DFT results

| Crystal | Space group | Method | Remark | Volume deformation potential a_V of the smallest direct HSE06 gap [eV] |
|---|---|---|---|---|
| Cs2ErInBr6 | C2/c, no. 15 | HSE06 under pressure (with r2SCAN+rVV10's cells and pressures) | 4f levels left out | 2.44 |
| Cd2VO3(PO4) | P21, no. 4 | HSE06 under pressure (with r2SCAN's cells and pressures) | - | -0.82 |